First-principles data

DFT-r2SCAN run on BaO3Pd in C2/m, no. 12 finished: mean electron mass = 3.20 electron masses
r²SCAN+U run on Ba2Mn2AlF11 in P32 finished: mean electron mass = 0.62 electron masses
r²SCAN+rVV10 run on C16H24CoN6O12 in P-1 finished: mean electron mass = 25.00 electron masses
DFT-r2SCAN run on Ga3NO3 in P1, no. 1 finished: mean electron mass = 0.28 electron masses
r²SCAN+rVV10 run on C7H8Cl2O4 in C2, no. 5 finished: mean electron mass = 8.70 electron masses
DFT-r2SCAN run on O8SrV2Zr in P-3m1, no. 164 finished: mean electron mass = 1.40 electron masses
r²SCAN+rVV10 run on AsClO5Rb6 in F-43m, no. 216 finished: mean electron mass = 0.45 electron masses
DFT-r2SCAN run on Ca2CuO2I in R-3m finished: mean electron mass = 1.10 electron masses
r²SCAN+rVV10 run on Cl3GeNa in P2_1/c, no. 14 finished: mean electron mass = 0.77 electron masses
r²SCAN+U+rVV10 run on Br3KMn in Pnma, no. 62 finished: mean electron mass = 1.70 electron masses
r²SCAN+rVV10 run on Ba8Br4NP3 in R-3m, no. 166 finished: mean electron mass = 0.55 electron masses
DFT-r2SCAN run on BaCaO8S2 in P-3m1, no. 164 finished: mean electron mass = 0.69 electron masses
r²SCAN+rVV10 run on TlPbYBr6 in P-31c finished: mean electron mass = 2.10 electron masses
r²SCAN+rVV10 run on Cl8H2RbSb in P-1, no. 2 finished: mean electron mass = 4.50 electron masses
r²SCAN+rVV10 run on C26H18Cl6FeN10S2 in P-1, no. 2 finished: mean electron mass = 3.50 electron masses
DFT-r2SCAN run on CuPrSe2 in P2_1/c, no. 14 finished: mean electron mass = 0.36 electron masses